Computed values

rutile tin(IV) oxide (No. 136), Mo atom occupying a Sn lattice site, charge +2 | r2SCAN (remark: such values missed their lab check, which had only other elements) | mean initial-state Sn 3d binding energy shift of 2 atoms at 3.2 Å from the defect centre, relative to the pristine crystal: 1.06 eV | mean initial-state Sn 3d binding energy shift of 3 atoms at 3.7 Å from the defect centre, relative to the pristine crystal: 0.68 eV